Calculated properties

crystal, system, method, remark, ETS relative to the gas-phase reactant [eV]
CH3OH* dissociating to CH2OH* + H* on Ru(10-15) at 1.2 chd/nm², "1.69 nm² cell, chd: 1,3-cyclohexadiene", optB88-vdW//rev-vdW-DF2, the same calculation in rev-vdW-DF2 missed its lab check on clean surfaces' barriers; any barrier to entering the layer is left out, -0.18
the reaction HCOOH* → HCO* + OH* on Ir(111) precovered with 1.9 hfac per nm², "1.61 nm² cell, hfac: hexafluoroacetylacetonate", RPBE//rev-vdW-DF2, any barrier to entering the layer is left out, 1.30
decomposition of surface-bound HCOOH to surface-bound CHOH and O on Mo(321) with 3.6 coadsorbed N(CH3)2 per nm², lateral cell area: 1.11 nm², RPBE//rev-vdW-DF2, any barrier to entering the layer is left out, 0.29